elemental rhodium (Fm-3m, no. 225), freestanding NW (wire axis ∥ [100], D = 0.64 nm), 9 atoms/cell / PBEsol on rescaled r2SCAN geometries (remark: this method missed its lab check on elements' work functions) / work function: 4.60 eV
an adlayer of NH2 on Al-terminated γ-TiAl(110), 1.37 nm² cell / rev-vdW-DF2 (remark: the surface itself rearranges; at best metastable in rev-vdW-DF2; lies above a mixture of thinner and denser layers in rev-vdW-DF2; may be far too high, as forms that rebuild the surface were set aside) / work function (14.6 per nm²): 2.21 eV / mean Bader charge per adsorbate (14.6 per nm²): -0.90 e
adsorbed layer of atomic fluorine on MoSi2(110) (tetragonal phase, Mo/Si-terminated), 1.25 nm² of surface per periodic cell / rev-vdW-DF2 / work function (0.8 per nm²): 4.69 eV / mean Bader charge per adsorbate (0.8 per nm²): -0.88 e / work function (2.4 per nm²): 5.17 eV / mean Bader charge per adsorbate (2.4 per nm²): -0.87 e / work function (5.6 per nm²): 5.55 eV / mean Bader charge per adsorbate (5.6 per nm²): -0.85 e
platinum (Fm-3m, no. 225), freestanding NW (wire axis ∥ [100], D = 1.48 nm), 45 atoms/cell / PBEsol (remark: this method missed its lab check on elements' work functions) / work function: 5.37 eV
titanium disilicide (Fddd, no. 70), free-standing (001) slab, 2.98 nm thick,, a < b < c, 14 atomic layers thick / PBEsol on rescaled r2SCAN geometries (remark: this method missed its lab check on elements' work functions) / work function: 3.68 eV
pseudomorphic Ti on bare cubic TaN(100), 3 monolayers / r2SCAN+rVV10 (remark: includes a change of the substrate itself; a soft, vacancy-free slab, unlike the real crystal; the slab's layers can slide, which moves energies by 0.2 eV) / work function: 3.73 eV / shortest distance from the first layer to substrate N: 2.19 Å / magnitude of the top layer's Hirshfeld spin moment per atom: 0.60 μB / top layer's d-band centre relative to the Fermi level: 1.11 eV
W adatom overlayer on Si-terminated WSi2(112) (tetragonal phase), 1.24 nm² of surface per periodic cell / rev-vdW-DF2 / work function (0.8 per nm²): 4.47 eV / mean Bader charge per adsorbate (0.8 per nm²): -0.07 e / work function (17.7 per nm²): 4.68 eV / mean Bader charge per adsorbate (17.7 per nm²): 0.03 e / work function (19.3 per nm²): 4.42 eV / mean Bader charge per adsorbate (19.3 per nm²): 0.02 e
an adlayer of C2H5 on Al-terminated Al3Ti(110), 1.4 nm² cell / rev-vdW-DF2 / work function (5.0 per nm²): 4.43 eV / work function (5.7 per nm²): 4.45 eV / work function (6.4 per nm²): 4.30 eV
pseudomorphic Pd/Ti(0001), 1 ML / r2SCAN+rVV10 (remark: the slab's magnetism may be an artefact) / work function: 4.11 eV / shortest distance from the first layer to substrate Ti: 2.60 Å / magnitude of the top layer's Hirshfeld spin moment per atom: 0.00 μB / top layer's d-band centre relative to the Fermi level: -2.72 eV
copper (Fm-3m, no. 225), free-standing (110) slab, 0.88 nm thick,, thickness of 7 atomic planes / r2SCAN (remark: this method missed its lab check on elements' work functions) / work function: 4.31 eV
pristine Mo(110), full inhibitor layer of pyridine (bound by pyridine → C5H4N* + ½ H2), supercell area 1.54 nm², surface density 4.6 molecules per nm² / r2SCAN+rVV10 / work function: 2.59 eV
elemental ruthenium (P6_3/mmc, no. 194), free-standing (10-10) slab, 1.17 nm thick,, atomic layers: 10, termination: Ru on both faces, cut 0.78 Å above the adjacent layer, top-face adsorbate: ordered O, 8.7 at./nm² / PBEsol on rescaled r2SCAN geometries (remark: this method missed its lab check on elements' work functions) / work function (mean of the top and bottom faces): 5.32 eV
molybdenum monophosphide (P-6m2, no. 187), free-standing (0001) slab, 1.11 nm thick,, 7 atomic layers, Mo-terminated on both sides, ordered O adlayer of 5.5 atoms/nm² on the top surface / RPBE on rescaled r2SCAN geometries (remark: this method missed its lab check on elements' work functions) / work function (mean of the top and bottom faces): 4.28 eV
one nickel atom on an unsupported, defect-free monolayer of 1T-TiS2, adsorbed state, 48-atom supercell of the sheet / r2SCAN+rVV10 / work function (on the atom's side): 5.72 eV
niobium monoarsenide (I4_1md, no. 109), free-standing (001) slab, 1.18 nm thick,, asymmetric slab of 8 atomic layers, ordered Cl adlayer (8.3 atoms/nm²) on the Nb-terminated top surface / RPBE on rescaled r2SCAN geometries (remark: this method missed its lab check on elements' work functions) / work function (mean of the top and bottom faces): 5.11 eV
initially clean Ir(111) after adsorption of 5.2 F atoms per nm², simulation cell with a 0.76 nm² cross-section parallel to the surface / r2SCAN+rVV10 (remark: this method missed its lab check on level shifts) / work function: 7.14 eV / change in work function from the unmodified surface: 1.49 eV